Simulation summary

Nb15In (space group Pm-3m), +1.5% shear strain between [001] and [110] | DFT-r2SCAN | N(E) within ~0.4 eV of EF 1.065 states/eV per atom | energy relative to the unstrained structure 0.441 meV atom⁻¹ | shearing stress (τ) 0.479 GPa
C12H8N2Te4 (space group P-1), +2% biaxial strain in the (001) plane | r2SCAN+rVV10 | N(E) within ~0.4 eV of EF 0.084 states/eV per atom | energy relative to the unstrained structure 0.581 meV atom⁻¹ | mean in-plane stress σ∥ (positive = tensile) 0.399 GPa
Ta2TiSiC4 (space group P3m1), P3m1 order with 20% unlike pairs | DFT-HSE06 | N(E) within ~0.4 eV of EF 0.210 states/eV per atom
V2Sn3S6Se4 (space group P3m1) | rev-vdW-DF2 (remark: doubtful: the cells may differ in a second way, such as a distortion that only some of them made, so their differences needn't come from the stated change) | N(E) within ~0.4 eV of EF 0.416 states/eV per atom
TiHf2VO8 (space group C222) | SOGGA11 | N(E) within ~0.4 eV of EF 0.301 states/eV per atom | spin polarisation near the Fermi level 87.98 % | max. atomic spin moment ms 0.894 Bohr magnetons
Ba2Ru3O8 (space group C2/m) | DFT (LDA) | N(E) within ~0.4 eV of EF 0.669 states/eV per atom
Fe3AlSiGe (space group P4/nmm) | TASK | N(E) within ~0.4 eV of EF 0.571 states/eV per atom
Cu3MnO4 (space group Cmmm) | DFT-r2SCAN | N(E) within ~0.4 eV of EF 0.430 states/eV per atom | spin polarisation near the Fermi level -68.03 % | highest zone-center phonon frequency of the computed cell 673.2 cm^-1 | max. atomic spin moment ms 2.946 Bohr magnetons
HfZn3AlGa2 (space group C2/m), C2/m order with 67% unlike pairs | DFT-PBEsol | N(E) within ~0.4 eV of EF 0.290 states/eV per atom
Ti5Ir6Al (space group Immm) | vdW-DF3-opt2 | N(E) within ~0.4 eV of EF 0.665 states/eV per atom
HfMo3W2N6 (space group P3m1) | DFT-PBEsol | N(E) within ~0.4 eV of EF 0.390 states/eV per atom
Co2Ge (space group Pnma), no spin | DFT (LDA) | N(E) within ~0.4 eV of EF 1.160 states/eV per atom